crystal & space group & case & method & result \\
\hline
Ta2NiAl3 & R-3m & - & r2SCAN & RMS Fermi velocity vF,rms 3.82 10⁵ m/s; ωp,a 3.39 eV; ωp,b 3.39 eV; intraband plasma frequency for c-axis polarisation 3.79 eV \\
Ba24HgHf5O34(O2) & P1 & (011) slab & r2SCAN & E_surf 0.69 J m-2 \\